Calculated properties

PBEsol predicts that GaAl7As8 (P-4m2, no. 115) (+3% biaxial strain in the (001) plane, other dimensions held) has a calculated E_gap of 1.11 eV.